Simulation summary

DFT (LDA) run on rhombohedral MgGa₂Sb₂ (No. 166) finished: E_form = -0.13 eV atom⁻¹